DFT results

1. AlInZnO$_{4}$ in Cmcm, antimony dopant on a zinc site: the study of a defect in HSE06 (with r2SCAN's lattice and size correction) HSE06-calculated depth ΔE of the deepest defect level from the closer of E$_{c}$ and E$_{v}$ 1.40 eV
2. ZnAgLaAs$_{2}$ in P3m1, cadmium dopant on a silver site: a hydrogen-like model (on r2SCAN+rVV10's band mass) (remark: a hydrogen-like estimate) HSE06-calculated depth ΔE of the deepest defect level from the closer of E$_{c}$ and E$_{v}$ 0.01 eV, impurity donor depth below the bottom of the conduction band with the HSE06 hybrid functional 0.01 eV
3. Cd$_{3}$BO$_{7}$P in Pna2$_{1}$, fluorine dopant on an oxygen site: a hydrogen-like model (on r2SCAN's band mass) (remark: a hydrogen-like estimate) HSE06-calculated depth ΔE of the deepest defect level from the closer of E$_{c}$ and E$_{v}$ 0.06 eV, impurity donor depth below the bottom of the conduction band with the HSE06 hybrid functional 0.06 eV
4. InZnGeAs$_{3}$ in Cm, tellurium dopant on an arsenic site: a hydrogen-like model (on r2SCAN+rVV10's band mass) (remark: a hydrogen-like estimate) HSE06-calculated depth ΔE of the deepest defect level from the closer of E$_{c}$ and E$_{v}$ 0.00 eV, Te donor level below the conduction band minimum (HSE06) 0.00 eV
5. BeHg$_{2}$Te$_{3}$ in Cmc2$_{1}$, lanthanum dopant on a mercury site: a hydrogen-like model (on r2SCAN's band mass) (remark: a hydrogen-like estimate) HSE06-calculated depth ΔE of the deepest defect level from the closer of E$_{c}$ and E$_{v}$ 0.00 eV, La donor level below the conduction band minimum (HSE06) 0.00 eV
6. VSr$_{2}$O$_{4}$Cl in Pbcm, fluorine dopant on an oxygen site: the study of a defect in HSE06 (on r2SCAN's structures) HSE06-calculated depth ΔE of the deepest defect level from the closer of E$_{c}$ and E$_{v}$ 2.26 eV, impurity donor depth below the bottom of the conduction band with the HSE06 hybrid functional 2.26 eV
7. CdAlSbS in R3m, Hf on Cd's site: the study of a defect in HSE06 (with r2SCAN+rVV10's lattice and size correction) HSE06-calculated depth ΔE of the deepest defect level from the closer of E$_{c}$ and E$_{v}$ 0.43 eV
8. U$_{2}$CaSrO$_{8}$ in R$\bar{3}$m, fluorine dopant on an oxygen site: the study of a defect in HSE06 (with r2SCAN's lattice and size correction) HSE06-calculated depth ΔE of the deepest defect level from the closer of E$_{c}$ and E$_{v}$ 1.02 eV, impurity donor depth below the bottom of the conduction band with the HSE06 hybrid functional 1.02 eV
9. KSbO$_{3}$ (potassium metaantimonate) in Fd$\bar{3}$m, fluorine dopant on an oxygen site: a hydrogen-like model (on r2SCAN+rVV10's band mass) (remark: a hydrogen-like estimate) HSE06-calculated depth ΔE of the deepest defect level from the closer of E$_{c}$ and E$_{v}$ 0.03 eV, impurity donor depth below the bottom of the conduction band with the HSE06 hybrid functional 0.03 eV
10. Tl2MgSnSe4 in I-42m, interstitial H: the study of a defect in HSE06 (with r2SCAN+rVV10's lattice and size correction) HSE06-calculated depth ΔE of the deepest defect level from the closer of E$_{c}$ and E$_{v}$ 0.05 eV, H$_{i}$ donor depth below the CBM, calculated with the HSE06 hybrid functional 0.05 eV
11. InBiTe$_{3}$ in P2$_{1}$/m, fluorine dopant on a tellurium site: a hydrogen-like model (on r2SCAN+rVV10's band mass) (remark: a hydrogen-like estimate) HSE06-calculated depth ΔE of the deepest defect level from the closer of E$_{c}$ and E$_{v}$ 0.01 eV, F donor level below the conduction band minimum (HSE06) 0.01 eV
12. Sr3SiO in Pnma, La on Sr's site: a hydrogen-like model (on r2SCAN+rVV10's band mass) (remark: a hydrogen-like estimate) HSE06-calculated depth ΔE of the deepest defect level from the closer of E$_{c}$ and E$_{v}$ 0.00 eV, La donor level below the conduction band minimum (HSE06) 0.00 eV